Q: What does RPBE give for diffusion of the F interstitial or interstitialcy along the Σ7 (21-30) twin boundary in WC-type TaN (remark: not checked against measurements)?
A: The segregation energy from the same defect in bulk TaN (negative if bound) is -3.94 eV.